{"formula": "As2SeS2", "sg": "C2/m, monoclinic", "xc": "G0W0 from r²SCAN (with r²SCAN's spin-orbit coupling added)", "computed smallest direct gap from G0W0 with spin-orbit coupling [eV]": 1.61, "computed Eg,dir − Eg (G0W0+SOC) [eV]": 0.20}
{"formula": "AgInTe2", "sg": "I-42d", "xc": "G0W0 from r²SCAN (with r²SCAN's spin-orbit coupling added)", "computed smallest direct gap from G0W0 with spin-orbit coupling [eV]": 0.78, "computed Eg,dir − Eg (G0W0+SOC) [eV]": 0.00}
{"formula": "perovskite lanthanum indate", "xc": "G0W0 from r²SCAN (with r²SCAN's spin-orbit coupling added)", "computed smallest direct gap from G0W0 with spin-orbit coupling [eV]": 4.70, "computed Eg,dir − Eg (G0W0+SOC) [eV]": 0.00}
{"formula": "GaV3O9", "sg": "C2/c", "xc": "G0W0 from r²SCAN (with r²SCAN's spin-orbit coupling added)", "computed smallest direct gap from G0W0 with spin-orbit coupling [eV]": 4.58, "computed Eg,dir − Eg (G0W0+SOC) [eV]": 0.04}
{"formula": "NbSb3O8", "sg": "P-1, triclinic", "xc": "G0W0 from r²SCAN (with r²SCAN's spin-orbit coupling added)", "computed smallest direct gap from G0W0 with spin-orbit coupling [eV]": 3.93, "computed Eg,dir − Eg (G0W0+SOC) [eV]": 0.39}
{"formula": "MgCdAs4", "sg": "Pc, monoclinic", "xc": "G0W0 from r²SCAN (with r²SCAN's spin-orbit coupling added)", "computed smallest direct gap from G0W0 with spin-orbit coupling [eV]": 2.06, "computed Eg,dir − Eg (G0W0+SOC) [eV]": 0.16}
{"formula": "InAl2As3", "sg": "Cmc21, orthorhombic", "xc": "G0W0 from r²SCAN (with r²SCAN's spin-orbit coupling added)", "computed smallest direct gap from G0W0 with spin-orbit coupling [eV]": 2.21, "computed Eg,dir − Eg (G0W0+SOC) [eV]": 0.00}
{"formula": "yttrium(III) selenide (Y2Se3)", "sg": "Immm, orthorhombic", "xc": "G0W0 from r²SCAN (with r²SCAN's spin-orbit coupling added)", "computed smallest direct gap from G0W0 with spin-orbit coupling [eV]": 3.07, "computed Eg,dir − Eg (G0W0+SOC) [eV]": 0.55}